DFT results

Within WC, InAlPSb [P-4m2] (-3% uniaxial strain along [100]) (remark: without LO-TO splitting) is found to have a maximum zone-center phonon frequency (no LO-TO splitting) of 383 cm^-1.